Computed values

According to ωB97X-D3(BJ), the transition state for conversion of MoO2Cl2 and PH3 into MoO2(PH2)Cl and HCl by homogeneous vapor-phase protonolysis (singlet reaction channel) has a magnitude of the imaginary vibrational frequency of 762 cm⁻¹ and a net charge of the first reactant fragment from Hirshfeld population analysis of -0.13 e.